Calculated properties

r2SCAN+rVV10 run on Br13 Cu4 Rb3 Tm2 (#201) finished: electron density of states mass = 0.39 m_e, effective density of conduction states at 300 K = 6.1e+18 per cm³, distance to the next conduction band = 0.28 eV, hole mass = 12 m_e, hole density of states mass = 12 m_e, effective density of valence states at 300 K = 1.1e+21 per cm³
r2SCAN meta-GGA run on K4CdV5O15Cl (P4) finished: electron density of states mass = 10 m_e, effective density of conduction states at 300 K = 8.1e+20 per cm³, distance to the next conduction band = 1.02 eV, hole mass = 4.9 m_e, hole density of states mass = 9.2 m_e, effective density of valence states at 300 K = 7e+20 per cm³
r2SCAN+rVV10 run on β-calcium diformate finished: electron density of states mass = 6.9 m_e, effective density of conduction states at 300 K = 4.6e+20 per cm³, distance to the next conduction band = 0.00 eV, hole mass = 9.2 m_e, hole density of states mass = 11 m_e, effective density of valence states at 300 K = 8.6e+20 per cm³
r2SCAN+rVV10 run on O1 Se3 Sn4 (#31) finished: electron density of states mass = 1.3 m_e, effective density of conduction states at 300 K = 3.9e+19 per cm³, distance to the next conduction band = 0.00 eV, hole mass = 0.45 m_e, hole density of states mass = 0.93 m_e, effective density of valence states at 300 K = 2.2e+19 per cm³
r2SCAN meta-GGA run on MgPtO3 (R3c) finished: electron density of states mass = 4.6 m_e, effective density of conduction states at 300 K = 2.5e+20 per cm³, distance to the next conduction band = 0.49 eV, hole mass = 1.9 m_e, hole density of states mass = 7.6 m_e, effective density of valence states at 300 K = 5.3e+20 per cm³
r2SCAN meta-GGA run on Sr2MgIrO6 (Fm-3m) finished: electron density of states mass = 1.5 m_e, effective density of conduction states at 300 K = 4.5e+19 per cm³, distance to the next conduction band of its spin = 0.59 eV, hole mass = 1.9 m_e, hole density of states mass = 3.0 m_e, effective density of valence states at 300 K = 1.3e+20 per cm³
r2SCAN+rVV10 run on Rb2TeSe4 (C2/m) finished: electron density of states mass = 1.7 m_e, effective density of conduction states at 300 K = 5.4e+19 per cm³, distance to the next conduction band = 0.64 eV, hole mass = 0.72 m_e, hole density of states mass = 1.2 m_e, effective density of valence states at 300 K = 3.3e+19 per cm³
r2SCAN+rVV10 run on C₆H₄BrNO₂ (#14) finished: electron density of states mass = 8.7 m_e, effective density of conduction states at 300 K = 6.4e+20 per cm³, distance to the next conduction band = 0.00 eV, hole mass = 3.2 m_e, hole density of states mass = 3.0 m_e, effective density of valence states at 300 K = 1.3e+20 per cm³
r2SCAN+rVV10 run on Cd2 Fr2 S1 Te2 (#12) finished: electron density of states mass = 0.23 m_e, effective density of conduction states at 300 K = 2.8e+18 per cm³, distance to the next conduction band = 0.70 eV, hole mass = 0.91 m_e, hole density of states mass = 1.3 m_e, effective density of valence states at 300 K = 3.7e+19 per cm³
r2SCAN+U run on Co1 Nb2 O9 Sr3 (#12) finished: electron density of states mass = 0.90 m_e, effective density of conduction states at 300 K = 2.2e+19 per cm³, distance to the next conduction band of its spin = 0.22 eV, hole mass = 8.6 m_e, hole density of states mass = 10 m_e, effective density of valence states at 300 K = 8.1e+20 per cm³
r2SCAN+rVV10 run on Br6 Cd1 Rb1 Rh1 (#149) finished: electron density of states mass = 11 m_e, effective density of conduction states at 300 K = 9.1e+20 per cm³, distance to the next conduction band = 0.04 eV, hole mass = 7.4 m_e, hole density of states mass = 9.9 m_e, effective density of valence states at 300 K = 7.8e+20 per cm³
r2SCAN meta-GGA run on Al1 I1 O6 Pb1 (#149) finished: electron density of states mass = 0.59 m_e, effective density of conduction states at 300 K = 1.1e+19 per cm³, distance to the next conduction band = 2.82 eV, hole mass = 0.71 m_e, hole density of states mass = 1.2 m_e, effective density of valence states at 300 K = 3.2e+19 per cm³
r2SCAN meta-GGA run on Cs1 Gd1 O3 Zn1 (#63) finished: electron density of states mass = 0.38 m_e, effective density of conduction states at 300 K = 6e+18 per cm³, distance to the next conduction band of its spin = 1.18 eV, hole mass = 4.9 m_e, hole density of states mass = 8.1 m_e, effective density of valence states at 300 K = 5.8e+20 per cm³
r2SCAN+rVV10 run on Br1 Cl1 H1 La1 (#160) finished: electron density of states mass = 9.9 m_e, effective density of conduction states at 300 K = 7.8e+20 per cm³, distance to the next conduction band = 0.09 eV, hole mass = 2.6 m_e, hole density of states mass = 10 m_e, effective density of valence states at 300 K = 8.3e+20 per cm³
r2SCAN+rVV10 run on FrTl3Br4 (Cmmm) finished: electron density of states mass = 0.60 m_e, effective density of conduction states at 300 K = 1.2e+19 per cm³, distance to the next conduction band = 0.34 eV, hole mass = 1.2 m_e, hole density of states mass = 1.9 m_e, effective density of valence states at 300 K = 6.5e+19 per cm³
r2SCAN+rVV10 run on CClF₃ (R-13) (#36) finished: electron density of states mass = 2.5 m_e, effective density of conduction states at 300 K = 9.9e+19 per cm³, distance to the next conduction band = 0.24 eV, hole mass = 14 m_e, hole density of states mass = 21 m_e, effective density of valence states at 300 K = 2.4e+21 per cm³